First-principles data

[r2SCAN] NbOI2-type NbOBr2 monolayer, at +4% strain along the halogen-bridged axis with the other axis held, in a form with no polar shift, on the polar form's lattice (remark: not checked against measurements): energy relative to the polar form = 43.39 meV per 8-atom cell